First-principles data

crystal & symmetry & system & method & remark & reciprocal of the direction-averaged inverse hole effective mass [m₀] \\
\hline
C3H5N9 & P-1 & -3% biaxial strain in the (001) plane & HSEsol & doubtful & 4.845 \\
Mg4BiSe2Cl & I4/mmm & - & DFT-r2SCAN & - & 0.469 \\